{"formula": "2H-MoSe2", "sg": "P63/mmc", "case": "W_Mo", "xc": "r2SCAN+rVV10 with HSE06 band edges", "remark": "a further charge may be stable", "only stable charge [e]": 0.00}
{"formula": "zircon-type HfSiO4", "case": "K_i", "xc": "DD-RSH-CAM", "remark": "a lower state may be missing; the carriers may be the host's own; a further charge may be stable; this method missed its lab check", "only stable charge [e]": 1}
{"formula": "rhombohedral ZnInGaO4", "sg": "R3m", "case": "La_In", "xc": "r2SCAN with HSE06 band edges", "only stable charge [e]": 0.00}
{"formula": "tetragonal GeSi3", "sg": "P-4m2", "case": "Zr_Si, ordered alloy, Wyckoff position 2g with 2 Si and 2 Ge neighbors at an average distance of 2.38 Å", "xc": "DD-RSH-CAM", "remark": "this method missed its lab check", "only stable charge [e]": 0.00}
{"formula": "CuAu-ordered GaAlAs2", "case": "Ar_i, alloy with an ordered atomic arrangement", "xc": "r2SCAN with HSE06 band edges", "remark": "a lower state may be missing", "only stable charge [e]": 0.00}
{"formula": "cubic Mg3CdTe4", "sg": "P-43m", "case": "Mn_Cd, alloy with an ordered atomic arrangement", "xc": "DD-RSH-CAM", "remark": "this method missed its lab check", "only stable charge [e]": 0.00}
{"formula": "2H-WS2", "case": "Te_S", "xc": "DD-RSH-CAM", "only stable charge [e]": 0.00}
{"formula": "tellurobismuthite (Bi₂Te₃)", "case": "Al substitutional on Bi", "xc": "HSE06", "remark": "a further charge may be stable; this method missed its lab check", "only stable charge [e]": 0.00}
{"formula": "3R-MoS2", "sg": "R3m", "case": "Se_S, Wyckoff 3a site, 3-fold coordinated by Mo, mean neighbour distance 2.40 Å", "xc": "DD-RSH-CAM", "only stable charge [e]": 0.00}
{"formula": "cubic In3AlAs4", "sg": "P-43m", "case": "Sb_As, alloy with an ordered atomic arrangement", "xc": "HSE06", "only stable charge [e]": 0.00}
{"formula": "zinc blende AlAs", "case": "Ga_Al", "xc": "r2SCAN with HSE06 band edges", "only stable charge [e]": 0.00}
{"formula": "α-As2Te3", "sg": "C2/m", "case": "Y_As, Wyckoff letter i, multiplicity 4, bonded to 3 Te, mean bond length 2.67 Å", "xc": "DD-RSH-CAM", "remark": "a lower state may be missing; this method missed its lab check", "only stable charge [e]": 0.00}